When orthorhombic HfZr<sub>2</sub>SiO<sub>8</sub> [Cmmm] is calculated with DFT (PBE), the m<sub>e</sub>* is 0.78 m_0.
When monoclinic In<sub>2</sub>Sc<sub>5</sub>N<sub>7</sub> [C2/m] ((001)-plane biaxial strain: -2.25%) is calculated with DFT (PBEsol), the m<sub>e</sub>* is 0.37 m_0.
We ran r2SCAN meta-GGA on rhombohedral AlScO<sub>3</sub> [R-3c] (external pressure of 15 GPa) and found that its m<sub>e</sub>* is 2.22 m_0.
We ran GLLB-SC on W2Mo2Se3Te5 [P3m1] (+2% uniaxial strain along [0001], other dimensions held) and found that its m<sub>e</sub>* is 0.44 m_0.
When rhombohedral AlYO<sub>3</sub> [R32] (-1.2% uniaxial deformation along [1-100]) is calculated with DFT (PBEsol), the m<sub>e</sub>* is 0.49 m_0.
We ran GFN1-xTB (tight binding) on willemite-II Si3N4 [I-43d] (+2.25% shear strain between [001] and [110]) (remark: doubtful) and found that its m<sub>e</sub>* is 0.77 m_0. Experiment gives Si3N4 (amorphous) an electron mass of 0.5 m_e (film, approximate value).
We ran DFT (PBE) on tetragonal TiBaO<sub>3</sub> (-0.8% uniaxial deformation along [001]) and found that its m<sub>e</sub>* is 0.65 m_0. In experiments on TiBaO3 (P4mm), the electron mass is 6.5 m_e (n-type).
When tetragonal SrO<sub>2</sub> [I4/mmm] is calculated with optB88-vdW, the m<sub>e</sub>* is 1.04 m_0.
We ran DFT (PBEsol) on tetragonal ZrHf<sub>3</sub>O<sub>8</sub> [P-4m2] ((100) biaxial strain, ε<sub>∥</sub> = +1.6%, ε<sub>⊥</sub> = 0) and found that its m<sub>e</sub>* is 0.95 m_0.
When rhombohedral HfGeO<sub>4</sub> [R-3m] is calculated with AM05, the m<sub>e</sub>* is 0.38 m_0.
When hexagonal SnSiO<sub>4</sub> [P6<sub>3</sub>mc] is calculated with DFT (PBEsol), the m<sub>e</sub>* is 0.48 m_0.
When alpha-Cs<sub>3</sub>Sb<sub>2</sub>Cl<sub>9</sub> [P321] is calculated with BLYP, the m<sub>e</sub>* is 1.07 m_0.